Simulation summary

At the DFT-HSE06 level, davemaoite (CaSiO3) (Pm-3m) shows an E_form of -2.91 eV per atom. As measured, CaSiO3 (triclinic, P-1) has a formation enthalpy of -1635 kJ/mol.